Calculated properties

GGA-PBEsol run on CrGaS2Cl2, 2D form finished: mean in-plane Young's modulus of the sheet = 80.25 N/m, largest spin moment on one atom = 2.675 μB
r²SCAN run on perovskite-type YRh3B (Pm-3m), +3% equibiaxial strain in (110) finished: density = 8.972 g/cm³, mean distance to the nearest neighbour = 2.266 Å, shortest distance from B to its first shell of neighbours = 2.097 Å, longest distance from B to its first shell of neighbours = 2.152 Å, strain normal to the (110) plane = -2.343 %